First-principles data

| Crystal | Symmetry | Case | Theory | Remark | Energy of substitution [eV] |
|---|---|---|---|---|---|
| body-centered cubic Na | - | substitutional Cd dopant (CdNa), 1 of 32 replaced | hybrid DFT (HSE06) | - | 0.01 |
| CV₂ | P3̄m1, no. 164 | Au-on-vanadium substitution (Au_V), 1 of 18 replaced | rev-vdW-DF2 | doubtful: it includes the strain energy of another functional's geometry | 2.93 |
| AgHg2BS4 | Pmn21 | Au substituting for Hg, 1 in 8 | DFT (LDA) | doubtful: it includes the strain energy of another functional's geometry | 1.28 |
| D019 WIr₃ | - | Ge-on-W substitution (GeW), 1 of 6 replaced | DFT (r2SCAN) | - | 1.22 |
| Heusler NbRu₂Al | - | Fe-on-Ru substitution (FeRu), 1 of 16 replaced | N12 | - | 0.47 |
| BeZnSi₂P₄ | I4̄, no. 82 | Sb-on-Zn substitution (SbZn), 1 of 4 replaced | DFT (r2SCAN) | - | 4.11 |
| NaInTiF₆ | P312, no. 149 | O-on-F substitution (OF), 1 of 18 replaced | hybrid DFT (HSE06) | - | 2.53 |
| orthorhombic BaSi₂ | - | Zn-on-Si substitution (ZnSi) (site 1 of 3), 1 of 32 replaced | DFT (r2SCAN) | - | 1.25 |
| Hf₅S₃Se₅Te₂ | P3m1, no. 156 | P-on-Se substitution (PSe) (site 2 of 5), 1 of 15 replaced | TM | doubtful: it includes the strain energy of another functional's geometry | 1.34 |
| CaTiN₂ | Pmmn, no. 59 | Se-on-N substitution (SeN) (6-fold site), 1 of 16 replaced | DFT-PBEsol | - | 0.49 |
| Ti₂Sn₃Se₁₀ | P1̄, no. 2 | Al-on-Sn substitution (AlSn) (site 2 of 2), 1 of 6 replaced | PET-OMat-S (machine-learned potential) | doubtful: it includes the strain energy of another functional's geometry | -0.83 |
| A15 Mo₃Ir | - | Fe-on-Ir substitution (FeIr), 1 of 8 replaced | DFT (r2SCAN) | - | 0.53 |
| TiPtTe4 | P-3m1 | As substituting for Te (next to 3 Ti), 1 in 16 | BEEF-vdW | - | 0.50 |
| beta-InSe | - | Sc-on-Se substitution (ScSe), 1 of 16 replaced | DFT (r2SCAN) | doubtful: it includes the strain energy of another functional's geometry | 2.24 |
| HfTiInN | P3̄m1, no. 164 | Fe-on-Ti substitution (FeTi), 1 of 8 replaced | MACE-MPA-0 (machine-learned potential) | - | 2.65 |
| Y₂IrRh | Fm3̄m, no. 225 | Au-on-Ir substitution (AuIr), 1 of 8 replaced | optB88-vdW | doubtful: it includes the strain energy of another functional's geometry | 0.15 |